Crystal & System & Theory & Remark & Result \\
\hline
layered hexagonal (held flat) AlN with Be on 6.25% of the cation sites and compensating vacancies on 2.08% of the N sites & stress-free, one quasi-random Al45Be3N47 cell & r2SCAN+rVV10 & - & average volume per cation 19.24 Å³; axial ratio c/a 1.262 \\
tetragonal (P42/nmc) ZrO2:Y with Y at a cation-site fraction of 6.25% and compensating V_O at an O-site fraction of 1.56% & stress-free, one quasi-random Zr30Y2O63 cell & r2SCAN+rVV10 & - & average volume per cation 33.69 Å³ \\
vacancy-compensated Sc-doped Pca2₁ ZrO2, Sc on 6.25% of cation sites and vacancies on 1.56% of O sites & (111) film at 0% biaxial strain, one quasi-random Zr30Sc2O63 cell, lowest unconstrained path found for polarization reversal in 32 formula units & r2SCAN+rVV10 & - & average volume per cation in the transition-state structure 33.87 Å³; calculated band-gap energy (at the transition state) 4.3 eV \\
tetragonal (P42/nmc) ZrO2 with Mn on 3.12% of the cation sites and compensating vacancies on 1.56% of the O sites & stress-free, one quasi-random Zr31MnO63 cell & r2SCAN+rVV10 & - & average volume per cation 33.51 Å³; net spin magnetization per simulation cell (FM initial moments) 5 Bohr magnetons \\
vacancy-compensated Y-doped Pca2₁ ZrO2, Y on 6.25% of cation sites and vacancies on 1.56% of O sites & (001) film at -3% biaxial strain, one quasi-random Zr30Y2O63 cell, uniform polarization reversal with oxygen crossing the cation planes, through Pbcm & r2SCAN+rVV10 & - & average volume per cation in the transition-state structure 32.80 Å³; calculated band-gap energy (at the transition state) 3.5 eV \\
ZnO in the NaCl (B1) structure containing 8.33% beryllium on the metal sites & stress-free, one quasi-random Zn44Be4O48 cell & r2SCAN+rVV10 & - & average volume per cation 19.13 Å³ \\
wurtzite AlN with Zn on 8.33% of the cation sites and Hf on 8.33% of the cation sites & stress-free, one quasi-random Al40Zn4Hf4N48 cell, uniform polarization reversal through the layered hexagonal structure & r2SCAN+rVV10 & - & average volume per cation in the transition-state structure 20.49 Å³; c/a ratio at the transition state 1.276; calculated band-gap energy (at the transition state) 2.8 eV \\
tetragonal (P42/nmc) Hf0.5Zr0.5O2:Al with Al at a cation-site fraction of 12.5% and compensating V_O at an O-site fraction of 3.12% & clamped to the polar phase's (001) plane at +2% biaxial strain, in its own lowest orientation, one quasi-random Hf14Zr14Al4O62 cell & r2SCAN+rVV10 & the tetragonal cell is distorted, and is tetragonal only on average & average volume per cation 33.94 Å³; in-plane film stress, averaged over the two in-plane directions (tensile > 0) 7.4 GPa \\
tetragonal (P42/nmc) ZrO2 co-doped with 12.5 at.% In and 12.5 at.% Nb (cation basis) & stress-free, one quasi-random Zr24In4Nb4O64 cell & r2SCAN+rVV10 & - & average volume per cation 33.83 Å³ \\
ytterbium-doped wurtzite GaN (4.17% of cation sites) & stress-free, one quasi-random Ga46Yb2N48 cell, uniform polarization reversal through the layered hexagonal structure & r2SCAN+rVV10 & 4f levels left out & average volume per cation in the transition-state structure 22.54 Å³; c/a ratio at the transition state 1.411; calculated band-gap energy (at the transition state) 1.8 eV \\
layered hexagonal phase of GaN with a scandium cation fraction of 50%, constrained to stay flat & clamped to the wurtzite phase's (0001) plane at -2% biaxial strain, one quasi-random Ga24Sc24N48 cell & r2SCAN+rVV10 & - & average volume per cation 22.95 Å³; axial ratio c/a 1.454; in-plane film stress, averaged over the two in-plane directions (tensile > 0) -28.6 GPa \\
wurtzite Al0.67Sc0.33N with Be on 6.25% of the cation sites and compensating vacancies on 2.08% of the N sites & stress-free, one quasi-random Al29Sc16Be3N47 cell & r2SCAN+rVV10 & - & average volume per cation 22.82 Å³; axial ratio c/a 1.531; mean wurtzite u value 0.3968 \\
Si-substituted Pca2₁ HfO2, 6.25% of cation sites & clamped to the polar phase's (001) plane at 0% biaxial strain, in its own lowest orientation, one quasi-random Hf30Si2O64 cell & r2SCAN+rVV10 & - & average volume per cation 32.96 Å³; in-plane film stress, averaged over the two in-plane directions (tensile > 0) 0.1 GPa \\
polar orthorhombic (Pca21) ZrO2 with Y on 12.5% of the cation sites and compensating vacancies on 3.12% of the O sites, with the dopants filling adjacent cation planes in turn, normal to the polar phase's a axis & stress-free, Zr28Y4O62 cell & r2SCAN+rVV10 & the polar phase is strongly distorted & average volume per cation 34.41 Å³; mean polar displacement of the anions from their fluorite sites 0.172 Å \\
layered hexagonal phase of GaN with an yttrium cation fraction of 33.3%, constrained to stay flat & clamped to the wurtzite phase's (0001) plane at +2% biaxial strain, one quasi-random Ga32Y16N48 cell & r2SCAN+rVV10 & - & average volume per cation 25.81 Å³; axial ratio c/a 1.432; in-plane film stress, averaged over the two in-plane directions (tensile > 0) -6.0 GPa \\
Ba:HfO2 in the non-polar Pbcn phase, with Ba on 6.25% of cation sites and compensating V_O on 3.12% of O sites & stress-free, one quasi-random Hf30Ba2O62 cell & r2SCAN+rVV10 & - & average volume per cation 35.75 Å³ \\